Ag$_2$CdSiSTe$_3$ in No. 8, Cm order with 50% unlike pairs by PET-MAD-S 1.6 (machine-learned potential) -> VRH shear modulus G 13.06 GPa, E$_{VRH}$ 35.57 GPa, highest Γ-point phonon frequency of the simulation cell 484.9 cm^-1, ΔE relative to the Cm ordered structure (67% unlike pairs) 2.083 meV/atom, Hill-averaged Poisson ratio 0.362, isotropic aggregate V$_P$ 3.312 km s⁻¹
Ti-Ir-Cu-In compound TiIrCuIn in No. 216 by HSE06 (remark: doubtful: it includes the strain energy of another functional's geometry) -> E$_f$ -0.46 eV atom⁻¹